A two-dimensional (2D) nanosheet of hexagonal ordered InSe0.5S0.5 (P6_3mc) (1 monolayer) was studied in DFT (LDA), where its calculated electronic band gap equals 1.57 eV.